DFT results

Q: What does r²SCAN with half a core hole give for an O atom (neighbours Zn at 1.91 Å (which has 4 O), Zn at 1.93 Å (4 O), Zn at 2.02 Å (4 O), Zn at 2.03 Å (4 O)) in amorphous Ga-Zn oxide (Ga:Zn = 1:2) (defect-free, quenched sample 7, 1 eV broadening, energy scale calibrated to ZnO's measured peak) (remark: not checked against measurements; a learned potential made the glass)?
A: The O K-edge absorption cross section at the 1st of 3 peaks is 1.45 Mb, the cross section at the 2nd of 3 maxima in the O K-edge NEXAFS is 0.45 Mb and the peak absorption cross section σ_peak at the oxygen K edge (3rd peak out of 3) is 0.42 Mb.

Q: What does rev-vdW-DF2 give for Pd substituting for one Ta atom at a depth of 0.8 Å in Si-terminated TaSi2(10-12) (remark: this method missed its lab check on pure metals)?
A: The energy to replace one tantalum atom with palladium using the elemental solids as reservoirs is 0.44 eV and the energy of segregation from the corresponding site 4.2 Å deep to this site (negative if favorable) is -1.38 eV.

Task: estimate the r²SCAN molecular dynamics result for the recoil ejection of HfF5 from the surface of bare a-HfO2 modified by 2:1 F-for-O replacement (5.0/nm²) (kick along the outward normal to the group HfF5 as a whole with ligands that it shared with its neighbours, which has 1 Hf-F and 4 F-Hf bonds to the surface and whose Hf lies 1.87 Å below the highest atom, 1.19 nm² cell at 0 K, one trajectory after a recoil of 13.05 eV) (remark: a learned potential made the glass).
Answer: E_kin,⊥(HfF5) at t = 17.03 fs 11.07 eV, E_kin,⊥(HfF5) at t = 38.03 fs 8.35 eV, E_kin,⊥(HfF5) at t = 59.03 fs 6.99 eV, E_kin,⊥(HfF5) at t = 82.43 fs 6.26 eV, E_kin,⊥(HfF5) at t = 106.57 fs 5.65 eV and E_kin,⊥(HfF5) at t = 130.6 fs 5.22 eV

Task: estimate the r2SCAN meta-GGA result for an O atom (bonded to 2 In and 2 Zn; 2.78 Å from the defect) at interstitial H (charge -1; as H on metal; nearest metals Zn at 1.8 Å, In at 2.0 Å, Zn at 2.8 Å, Zn at 3.0 Å and In at 3.0 Å) in indium zinc oxide (amorphous, 1 In per 2 Zn) (remark: such values missed their lab check; a learned potential made the glass; usually not the lowest form at this charge; the sign means little, as η is near 1).
Answer: ¹⁷O QCC (C_Q) -2.13 MHz and electric field gradient asymmetry parameter 0.98

Q: What does PBEsol on r²SCAN+rVV10 geometries give for the 180° domain wall parallel to (11-20) in Al0.083In0.917N (wurtzite, P6_3mc) (the armchair inversion boundary, one random arrangement of 240 sites) (remark: not checked against measurements)?
A: The DW energy is 242 mJ/m² and the average barrier to domain-wall displacement by one step with the wall constrained to stay planar is 213 mJ/m².

Task: estimate the r2SCAN meta-GGA result for the antipolar Pbca polymorph of ZrO2 containing 6.25% aluminum in its cation sublattice and 3.12% chlorine in its anion sublattice (stress-free, one quasi-random Zr30Al2O62Cl2 cell) (remark: not checked against measurements).
Answer: pseudocubic lattice parameter, shortest axis 5.040 angstrom, median of the three pseudocubic lattice parameters 5.117 angstrom and longest edge of the pseudocubic cell 5.294 angstrom

Q: What does r2SCAN meta-GGA give for dinickel silicide (Pnma) (Co2Si-type structure, axes b < a < c, in shear on (010) along [100], other stresses relaxed) (remark: not checked against measurements)?
A: The engineering shear strain γ at the ideal shear strength is 13.1 %.

Task: estimate the B3LYP-D4/C-PCM result for TS2 for Si–O bond cleavage in Si(OH)F2-OSiH3 (SiO2 cluster model) by aqueous OH⁻ (1 further explicit water, etchant at 1 mol/L, associative path; at this point: Si-O breaks and H transfer).
Answer: Si–O distance to the leaving group 2.516 angstrom and absolute value of the imaginary frequency 155 cm⁻¹

Q: What does HSE06-D3(BJ)//r²SCAN+rVV10 give for the etch step (*Ge)2(*GeBr)GeBr + F2(g) → (*Ge)2GeBrF + *GeBrF (F2 breaking the Ge-Ge dimer bond) on Ge(100)-(2×1), with one Br on each dimer atom (1.28 nm² cell) (remark: not checked against measurements)?
A: The E_ads of the reactant (negative if bound) is 0.06 eV, the E_rxn (product minus isolated reactants) is -5.31 eV and the reaction energy E_rxn of product formation at the best site located, referenced to infinitely separated reactants is -6.06 eV.

Q: What does HISS give for V_O + S near the interface of a-HfO2 on a-InGa3Zn2O8 (0.7 Å into the amorphous InGa3Zn2O8 from interface 1) (remark: one site in one model; the glass itself may hold the carrier; includes a wider rearrangement of the stack; an unsure charge correction; the same calculation in HSE06 missed its lab check)?
A: The defect level (+6/0) above EV of a-InGa3Zn2O8 is 3.05 eV.

Task: estimate the PBEsol on rescaled r²SCAN geometries (VASP) result for O in an interstitial site at the intrinsic (111) stacking fault in gold (Fm-3m) (remark: not checked against measurements).
Answer: E_seg at the most favorable fault site, negative for attraction to the fault -0.002 eV

Task: estimate the harmonic transition-state theory on RPBE//rev-vdW-DF2 result for the reaction Hf(NH)Cl2* + H* → Hf(NH)Cl* + HCl* on Hf/N-terminated HfN(100) (remark: the path's real top is probably higher; a lower minimum lies just before the saddle; only an estimate, as no saddle converged; a reactant or product has no intact minimum).
Answer: log10 of the forward rate constant in s⁻¹ at 200 °C, per site at unit coverages -15.9, log10 of the forward rate constant in s⁻¹ at 300 °C, per site at unit coverages -10.7 and log10 of the forward rate constant in s⁻¹ at 400 °C, per site at unit coverages -7.1